First-principles data

(Ca, Zr) co-doped layered hexagonal Al0.75Sc0.25N with 8.33% Ca and 8.33% Zr on the cation sites, layers held flat, stress-free, one quasi-random Al28Sc12Zr4Ca4N48 cell / r2SCAN (remark: not checked against measurements) / lattice constant a: 3.498 Å / lattice constant c: 4.385 Å
protonolysis reaction Co(CH2CHCH2)(CO)3 + CH3CH(CH3)OH → Co(CH3CH(CH3)O)(CO)3 + CH3CHCH2 in the gas phase / PBE0-D3(BJ)//ωB97X-D3(BJ) (remark: the same calculation in ωB97M-V missed its lab check on activation energies) / activation enthalpy at 298 K (from separated reactants, triplet path): 98.7 kJ/mol
monoclinic Ga2O3, gallium-site vacancy next to a nitrogen dopant on an oxygen site (V_Ga–N_O), on the Ga site with 4 O neighbours at a mean 1.84 Å and the O site with 3 Ga neighbours at a mean 1.87 Å, net spin 0 μB at charge -2 and 1 μB at charge -3 / HSE06 (remark: one charge is never the lowest (negative U); a lower electronic state was found; the pair isn't bound at some charges; such values missed their lab check) / relaxation energy (charge -2, from the geometry of charge -3): 2.18 eV
bare Ru(10-10), ordered monolayer of the carboxylic acid C9H18O2 (R-COOH → RCOO* + ½ H2, R = octyl), 3.49 molecules per nm², 2 per cell / BEEF-vdW on rev-vdW-DF2 geometries (remark: this kind of calculation missed its lab check; such changes were mostly too negative) / change in work function on coating: -1.06 eV
a-InGaZnO (In:Ga:Zn = 3:2:1), O atom (bonded to 3 In; 3.05 Å from the defect) at interstitial H (charge -1; as a hydroxyl; nearest metals Ga at 2.6 Å, In at 2.7 Å, In at 2.8 Å, In at 3.0 Å and In at 3.4 Å) / HSE06 on r2SCAN geometries (remark: such values missed their lab check; a learned potential made the glass; it may ionize in a larger cell; metals trap two of the electrons, and in HSE06 such forms are almost never as stable as charge +1) / quadrupole coupling C_Q of ¹⁷O: 5.78 MHz
adsorbed Bi 5-mer on O-modified Mo(110) (2×1 adlayer, θ = 1/2, threefold-coordinated sites), lowest heaped or upright form / r2SCAN+rVV10 / shortest Bi-Bi distance within the cluster: 3.02 Å / shortest distance to a surface O atom: 2.88 Å / net Bader charge on the cluster: 0.40 e / net Hirshfeld spin moment on the cluster: 0.0 μB / adhesion energy against the free cluster frozen in this shape (positive if bound): 6.70 eV
anatase-phase TiO2 with vanadium substituting for 4 of the titanium atoms and 1 titanium vacancy in 12 formula units, lowest arrangement found, stress-free, space group P1, the ideal anatase cell's axes a ≤ b / PBEsol (remark: not checked against measurements; the cell is polar, so this may be a frozen ferroelectric's response; includes local shifts around the defects) / ionic polarization from formal charges: 15.5 μC/cm²
non-crystalline InGaZnO4 formed by cooling at 3 kelvin per picosecond, O atom (of those within 4 Å) whose 1s level changes most at an O vacancy (charge 0) / r2SCAN with half a core hole (remark: such values missed their lab check; a learned potential made the glass; some sites may ionize in a larger cell; some sites include a lasting rearrangement of the glass) / centroid of the O K-edge absorption (over 528 to 548 eV, with 1 eV broadening, calibrated to ZnO's measured peak, mean over the 5 sites where it's bonded to 1 In and 2 Ga): 539.11 eV / centroid of the O K-edge absorption (over 528 to 548 eV, with 1 eV broadening, calibrated to ZnO's measured peak, mean over the 6 sites where it's bonded to 1 In, 1 Ga and 1 Zn): 538.81 eV / shift of the onset of the O K-edge absorption (relative to the same atom without the defect, mean over 31 sites): -0.46 eV / shift of the onset of the O K-edge absorption (relative to the same atom without the defect, lowest of 31 sites): -1.18 eV / shift of the onset of the O K-edge absorption (relative to the same atom without the defect, highest of 31 sites): 0.14 eV / scatter (1σ) of the shift of the onset of the O K-edge absorption (over 31 sites): 0.34 eV
Ta (space group No. 229), vacancy-assisted beryllium migration, on Ta's site, paired with a vacancy of Ta / r2SCAN / Bader charge of Be (in the lowest state): 0.00 e / magnetic moment of Be (in the lowest state): 0 μB / relaxation volume (in the lowest state): -15.1 Å³ / shortest Be-Ta distance (in the lowest state): 2.78 Å
vapor-phase conversion of MoH3Cl2 and SiH4 into MoH4Cl and SiH3Cl by exchange of ligands / ωB97M-V//ωB97X-D3(BJ) (remark: not checked against measurements) / reaction enthalpy at 298 K: 64.6 kJ/mol / Gibbs energy of reaction at 100 °C and 1 bar: 59.1 kJ/mol / Gibbs energy of reaction at 200 °C and 1 bar: 57.3 kJ/mol / Gibbs energy of reaction at 300 °C and 1 bar: 55.5 kJ/mol / Gibbs energy of reaction at 400 °C and 1 bar: 53.6 kJ/mol
B-doped 3C-SiC (F-43m, 7.6×10²⁰ cm⁻³, 1.56% of Si sites substituted), periodic array of neutral dopants, at the undoped r2SCAN lattice, no spin-orbit coupling / TASK on r2SCAN geometries (remark: the same calculation in HSE06 missed its lab check) / optical effective mass (undoped host with as many holes in rigid bands): 0.654 m_e / unscreened plasma energy (undoped host with as many holes in rigid bands): 1.26 eV
baddeleyite (ZrO2), carbon interstitial (C_i), net spin 0 μB at charge +4 and 1 μB at charge +3, in a metastable form at charge +3 / HSE06 (remark: one charge is never the lowest (negative U); such barriers missed their lab check, and real ones can be far lower) / Marcus capture barrier (electron capture at charge +4): 0.01 eV
BCl3/hydroxylated MgO(111) with 13.1 bridging OH nm⁻², coverage 1.09 per nm², intact / RPBE-D3//r2SCAN+rVV10 (remark: not checked against measurements; a bond of the surface opens) / adsorption energy (negative if bound): -1.86 eV
yttrium aluminum garnet (Y3Al5O12), palladium dopant on an yttrium site (Pd_Y) / HSE06 (remark: the carriers may be the host's own; a charge may not be stable; a further charge may be stable) / lowest stable charge: -3 e
CuAu-I ordered InGaAs2 (space group P-4m2), vacancy of As next to interstitial H, In and Ga in alternate (001) planes (the real alloy is mostly random), charge +2, C2v symmetry, local vibrational mode: the 2nd highest of 3, a bend or wag of H across its bonds to In and In / HSE06 at r2SCAN's lattice (remark: the structure may be metastable in r2SCAN) / harmonic wavenumber (64-site cell, one k-point): 701 cm-1
Se-site substitutional CH in a single layer of GaSe in vacuum / r2SCAN+rVV10 (remark: a lower bound, as the guest's own compounds aren't counted; not checked against measurements) / formation energy when neutral (Ga-rich, with C from graphite and H from H2 gas): 1.68 eV / formation energy when neutral (Se-rich, with C from graphite and H from H2 gas): 2.94 eV
missing O atom near the interface of a HfO2 film on Ge(001), 0.4 Å into the amorphous HfO2 from interface 1, the upper (001) face of Ge against HfO2 / HSE06 (remark: one site in one model; one charge is only metastable; a nearby site is lower; a lower state of another sort isn't counted; includes a wider rearrangement of the stack; a lower structure may be missing; a broken-symmetry spin state; this method missed its lab check) / transition level above valence band of Ge (+2/0): -0.15 eV
AbBcA BaCcB to AbBcA CbAaC sliding transition in a bilayer of α-In2Se3-type Al2Te3 with the fourfold sides outward, sites lettered from the bottom, anions in capitals / optB86b-vdW (remark: not checked against measurements; sensitive to the choice of valence shells) / interlayer binding energy: 19.86 meV/Å² / peak interlayer shear stress: 318 MPa
inward diffusion of B at the Al/Rh-terminated RhAl(110) surface, 1.3 B atoms/nm², from its most stable site on the surface to that up to 2.15 Å deep / r2SCAN+rVV10 + harmonic transition-state theory on rescaled rev-vdW-DF2 geometries and vibrations (remark: not checked against measurements; run without spin, though it may be magnetic) / log10 of the rate constant in s⁻¹ (200 °C): 1.2 / log10 of the rate constant in s⁻¹ (300 °C): 3.2 / log10 of the rate constant in s⁻¹ (400 °C): 4.6
AlN(10-10), with one OH on each top Al and one H on each top N, etch step *Al + *NH2 + HCl(g) → *Al-Cl + NH3(g) (HCl turning NH2 into NH3; once the site has reacted with 1 HCl), 0.93 nm² cell / rev-vdW-DF2//r2SCAN+rVV10 (remark: not checked against measurements; includes the relief of any strain from the step before; other bonds change too; the surface is metastable, as it has a lower form) / reaction energy (from the separated reactants to the separated products): -0.05 eV / reaction energy (from the separated reactants to the adsorbed products, before desorption): -0.21 eV
P21/c monoclinic phase of Hf0.5Zr0.5O2 with Sr dopants on 6.25% of cation sites and W co-dopants on 6.25%, stress-free, one quasi-random Hf14Zr14Sr2W2O64 cell / r2SCAN+rVV10 / mean Bader charge of Sr: 1.58 e / mean Bader charge of Hf: 2.72 e / mean Bader charge of Zr: 2.68 e / mean Bader charge of W: 3.13 e / mean Bader charge of O: -1.33 e
ordered Hf0.5Zr0.5O2 (space group No. 7), hydrogen interstitial next to an yttrium dopant on a zirconium site (H_i–Y_Zr), net spin 1 μB at charge -1 and 0 μB at charge -2, in a metastable form at charge -1 / DD-r2SCAN + one-dimensional multiphonon theory with HSE06 coupling (remark: one charge is never the lowest (negative U); such values missed their lab check badly, and real capture can be far faster) / direct multiphonon capture cross-section at 300 K (electron capture at charge -1): 4e-19 cm²
water-driven Si-N bond cleavage of SiF2-NH in cyclic SiF2NH(SiH2NH) (SiNx cluster) in aqueous solution, 3 further explicit waters, in pure water, associative path / LC-ωPBE-D3(BJ)/SMD//B3LYP-D4 (remark: this method missed its lab check; ωB97M-V's Si-N barriers are far below those from measured etch rates) / Gibbs energy barrier at 25 °C (largest rise from the reactants or any minimum reached first): 29.1 kJ/mol / log10 of the Eyring rate per bond in s⁻¹ (25 °C, in pure water): 7.7
interstitial N atom in the vicinity of the SiO2/Si3N4 interface, 5.6 Å into the amorphous SiO2 from interface 1, bonded to 1 O + 1 Si at charge 0, bonded to 1 O + 2 Si at charge -1, Fermi level at the VBM of amorphous Si3N4, against N2 molecules / HISS (remark: one site in one model; not checked against measurements) / formation energy (charge 0): 3.89 eV / formation energy (charge -1): 7.12 eV
NiSi2 (space group No. 225), W solute, rich limits set by the pure elements or spontaneous vacancies, ignoring other compounds / RPBE on r2SCAN geometries (remark: the same calculation in r2SCAN missed its lab check) / equilibrium activation energy of diffusion by Ni vacancies, from its most stable site (Ni-rich): 6.34 eV / equilibrium activation energy of diffusion by Ni vacancies, from its most stable site (Si-rich): 4.46 eV
amorphous In-Ga-Zn oxide (In:Ga:Zn = 1:4:1), O atom (neighbours Ga at 1.87 Å (which has 5 O), Ga at 1.92 Å (5 O), In at 2.10 Å (5 O)), defect-free, quenched sample 8, 1 eV broadening, energy scale calibrated to ZnO's measured peak / r2SCAN with a full core hole (remark: such values missed their lab check; a learned potential made the glass) / onset of the O K-edge absorption (where the cross-section reaches 0.25 Mb): 532.60 eV / centroid of the O K-edge absorption (over 528 to 548 eV): 538.72 eV / peak energy of the O K-edge absorption (1st of 2 peaks): 535.4 eV / peak energy of the O K-edge absorption (2nd of 2 peaks): 538.5 eV
atomic Cl adsorbed on Ni/Si-terminated NiSi(111) precovered with 2.6 H per nm², 1.16 nm² cell / optB88-vdW//rev-vdW-DF2 (remark: the same calculation in rev-vdW-DF2 missed its lab check on clean surfaces; the layer rearranges into a higher form than its reference, and a lower one may exist) / adsorption energy (negative if bound): -3.45 eV / change in adsorption energy from the clean surface (positive if weaker): 0.37 eV
amorphous In-Ga mixed oxide with a molar In-to-Ga ratio of 2:1, O atom (neighbours Ga at 1.90 Å (which has 5 O), Ga at 2.01 Å (5 O), In at 2.10 Å (6 O), In at 2.33 Å (6 O)), defect-free, quenched sample 8, 1 eV broadening, energy scale calibrated to ZnO's measured peak / LAK with a full core hole on r2SCAN geometries (remark: such values missed their lab check; a learned potential made the glass) / onset of the O K-edge absorption (where the cross-section reaches 0.25 Mb): 532.48 eV / centroid of the O K-edge absorption (over 528 to 548 eV): 538.73 eV / peak energy of the O K-edge absorption (1st of 2 peaks): 534.6 eV / peak energy of the O K-edge absorption (2nd of 2 peaks): 541.1 eV
bare Si(001)-2×1, band of the bend of SnH bonded to three Si (2 modes per cell) at the reacting site after the step GeH4(g) → GeH3* + H* (at the two atoms of one dimer (bare Si and bare Sn)), 2.4 nm² cell / rev-vdW-DF2 (remark: the product may have lower forms) / harmonic wavenumber (intensity-weighted mean): 433 cm-1
heavily I-doped In2O3 (Ia-3) with 2.08% substitution on the O sublattice (9.5×10²⁰ cm⁻³), periodic array of neutral dopants, at the undoped r2SCAN lattice / r2SCAN (remark: the same calculation in HSE06 missed its lab check) / change from spin-orbit coupling in the optical effective mass (undoped host with as many electrons in rigid bands): 0.0 %
rutile TiO2 (space group No. 136), palladium dopant on a titanium site (Pd_Ti), charge -2, spin 1, about D2h symmetry, nucleus: Ti with 6 O at 1.86 to 2.00 Å, 3.57 Å from the atom with the most spin, mean of 4 alike / r2SCAN on HSE06 geometries / net spin on the atom (in its Voronoi cell): 0.033 electrons
C at the Σ13 (510) symmetric tilt grain boundary about [001] in bcc W, one solute atom per 0.77 nm² / r2SCAN (remark: only its sign was checked against measurements; the fracture surfaces are metastable) / Rice-Wang change in the work of separation per solute atom (negative if embrittling) (solute at its most stable site on either fracture surface): -0.70 eV / change in the work of separation per area (solute at its most stable site on either fracture surface): -0.15 J/m²